LaGdY10 (space group Cm) / r2SCAN (remark: doubtful: it includes the strain energy of another functional's geometry) / mixing energy relative to GdY5 and LaY5 in the Amm2 structure -8.359 meV/atom